Computed values

With PET-MAD-S 1.6 (machine-learned potential), we obtain for CdSn<sub>3</sub>S<sub>4</sub> in R-3m, rhombohedral (-3% strain applied along the [0001] axis) an E<sub>strain</sub> of 3.336 meV atom⁻¹ and a uniaxial stress σ (positive in tension) of -1.532 GPa.

With DFT (PBEsol), we obtain for ordered SnSi<sub>1.5</sub>Ge<sub>0.5</sub>C<sub>2</sub> in Cm, monoclinic (+1% biaxial strain parallel to (001)) an E<sub>strain</sub> of 1.775 meV atom⁻¹ and an avg. in-plane stress (+ = tension) of 2.292 GPa.

Calculations on Fe<sub>2</sub>Ni in P-3m1, trigonal (-1.2% biaxial strain parallel to (0001)) with EAM (force field) yield an E<sub>strain</sub> of 4.561 meV atom⁻¹ and an avg. in-plane stress (+ = tension) of -5.693 GPa.

With MACE-MPA-0+D3(BJ) (machine-learned potential), we obtain for 3R-tungsten(IV) sulfide (+1.6% strain applied along the [11-20] axis) an E<sub>strain</sub> of 3.446 meV atom⁻¹ and a uniaxial stress σ (positive in tension) of 3.831 GPa.

Calculations on ordered CdSe<sub>0.25</sub>Te<sub>0.75</sub> in P3m1, trigonal (-2% biaxial strain parallel to (0001)) with DFT (PBEsol) yield an E<sub>strain</sub> of 6.652 meV atom⁻¹ and an avg. in-plane stress (+ = tension) of -1.538 GPa.

With MACE-MPA-0 (machine-learned potential), we obtain for ZrTi<sub>2</sub>N<sub>3</sub> in Immm, orthorhombic (-1% biaxial strain parallel to (001)) an E<sub>strain</sub> of 2.950 meV atom⁻¹ and an avg. in-plane stress (+ = tension) of -4.535 GPa.

Calculations on Na<sub>5</sub>InGe<sub>2</sub> in P2<sub>1</sub>/m, monoclinic (-0.8% strain applied along the [100] axis) with DFT (PBEsol) yield an E<sub>strain</sub> of 0.180 meV atom⁻¹ and a uniaxial stress σ (positive in tension) of -0.205 GPa.

With PET-OMat-S+D3(BJ) (machine-learned potential), we obtain for MoSSe in P-6m2, hexagonal (-0.75% biaxial strain parallel to (0001)) an E<sub>strain</sub> of 1.545 meV atom⁻¹ and an avg. in-plane stress (+ = tension) of -1.820 GPa.

With MACE-MPA-0+D3(BJ) (machine-learned potential), we obtain for beta-quartz silicon(IV) oxide (+1.5% biaxial strain parallel to (0001)) an E<sub>strain</sub> of 2.803 meV atom⁻¹ and an avg. in-plane stress (+ = tension) of 2.147 GPa.

With PET-OMat-S (machine-learned potential), we obtain for lithiophilite (lithium manganese(II) phosphate) (-1.5% strain applied along the [001] axis) (remark: not the ground state) an E<sub>strain</sub> of 1.053 meV atom⁻¹ and a uniaxial stress σ (positive in tension) of -2.007 GPa.

Calculations on ordered LiCl<sub>0.5</sub>I<sub>0.5</sub> in R-3m, rhombohedral (-1.2% biaxial strain parallel to (10-10)) with PET-MAD-S 1.6 (machine-learned potential) yield an E<sub>strain</sub> of 0.963 meV atom⁻¹ and an avg. in-plane stress (+ = tension) of -0.595 GPa.

With DFT (PBE), we obtain for Ruddlesden-Popper Sr<sub>3</sub>Mo<sub>2</sub>O<sub>7</sub> in I4/mmm, tetragonal (+2% biaxial strain parallel to (001)) (remark: doubtful) an E<sub>strain</sub> of 8.428 meV atom⁻¹.

Calculations on YInGa<sub>2</sub>Al<sub>2</sub>P<sub>6</sub> in Cm, monoclinic (-0.8% biaxial strain parallel to (010)) with MACE-MPA-0 (machine-learned potential) yield an E<sub>strain</sub> of 1.199 meV atom⁻¹ and an avg. in-plane stress (+ = tension) of -1.028 GPa.

Calculations on La2Mn2O3Se2 in I4/mmm (-2% uniaxial strain along [100]) with MACE-MPA-0 (machine-learned potential) yield an E<sub>strain</sub> of 2.806 meV atom⁻¹ and a uniaxial stress σ (positive in tension) of -2.455 GPa.

Calculations on MgHgSe2 in R3m (-2% biaxial strain in the (10-10) plane) with PET-OMat-S (machine-learned potential) yield an E<sub>strain</sub> of 4.496 meV atom⁻¹ and an avg. in-plane stress (+ = tension) of -1.264 GPa.

Calculations on BaPbZr2O6 in Cm (-2.25% biaxial strain in the (100) plane, other dimensions held) with SevenNet-l3i5 (machine-learned potential) yield an E<sub>strain</sub> of 16.42 meV atom⁻¹ and an avg. in-plane stress (+ = tension) of -8.070 GPa.